[r2SCAN+rVV10//rev-vdW-DF2] CHCHCCHCHC adsorbed on the W (110) facet (remark: the same calculation in rev-vdW-DF2 missed its lab check): formation energy w.r.t. CH4(g) + H2(g) = 4.11 eV
[binary-encounter-Bethe (BEB) theory on Hartree-Fock orbitals with an ωB97M-V threshold] gaseous SbF2Cl, name: chlorodifluoroantimony (remark: not checked against measurements): Maxwellian electron-impact ionization rate coefficient at Te = 2 eV = 8.2e-17 m³/s, Maxwellian electron-impact ionization rate coefficient at Te = 3 eV = 9e-16 m³/s, Maxwellian electron-impact ionization rate coefficient at Te = 5 eV = 7.4e-15 m³/s, Maxwellian electron-impact ionization rate coefficient at Te = 10 eV = 4.6e-14 m³/s
[a collision-limit estimate on r2SCAN-D4//PBE0-D3(BJ)] gas-phase reaction Zr(OiPr)4 → Zr(OiPr)3 + OiPr (remark: not checked against measurements): upper-limit estimate of log10(k∞ / s⁻¹) at T = 200 °C = -29.9, upper-limit estimate of log10(k∞ / s⁻¹) at T = 300 °C = -21.1, upper-limit estimate of log10(k∞ / s⁻¹) at T = 400 °C = -14.8
[transition-state theory with Eckart tunneling on r2SCAN-D4//ωB97X-D3(BJ)] the gas-phase reaction HfCp2Cl2 + Si(OH)(NH2)3 → Hf(OSi(NH2)3)CpCl2 + CpH, second reactant: a molecular model of a silanol on nitride; surface modeled: silicon nitride (remark: not checked against measurements; another of the model's groups binds in the highest saddle, which may lie too low): log10 rate constant (cm3 molecule-1 s-1, 100 °C, high-P limit) = -19.8, log10 rate constant (cm3 molecule-1 s-1, 200 °C, high-P limit) = -19.3, log10 rate constant (cm3 molecule-1 s-1, 300 °C, high-P limit) = -18.9, log10 rate constant (cm3 molecule-1 s-1, 400 °C, high-P limit) = -18.7
[RPBE//rev-vdW-DF2] c-CCCH(O)CHCHCH/Ru(10-15) (remark: the same calculation in rev-vdW-DF2 missed its lab check): ΔE_form with H2O, CH4 and H2 gases as the energy reference = 8.04 eV
[ωB97M-V without VV10//ωB97X-D3(BJ)] gaseous Zr(NCO)(OMe)3, name: (isocyanato)trimethoxozirconium: μ = 4.86 D
[r2SCAN + Boltzmann transport] SrAu5 (space group P6/mmm, hexagonal) (remark: this method missed its lab check): phonon-limited electrical resistivity along a at 295 K = 23.2 μΩ·cm, electron-phonon resistivity at 295 K along [001] = 8.35 μΩ·cm, phonon-limited electrical resistivity at 295 K, averaged over directions = 14.6 μΩ·cm
[HSE06 hybrid DFT] H_i near the SiO2/Si0.75Ge0.25(001) interface, Si0.75Ge0.25 strained to Si, 1.9 Å into the amorphous SiO2 from interface 2, bonded to 1 O at charge +1, bonded to 1 Si at charge -1 (remark: one site in one model; a metastable level; a lower state of another sort isn't counted; the H stays a proton, with its electrons on the stack's own atoms; its depth differs with its charge; this method missed its lab check): E(0/-1) − EV, with EV of Si0.75Ge0.25 = 0.50 eV, CTL (0/-1) depth below the Si0.75Ge0.25 CBM = 0.42 eV, 0/-1 trap level above the valence band edge of amorphous SiO2 = 4.77 eV, CTL (0/-1) depth below the a-SiO2 CBM = 2.70 eV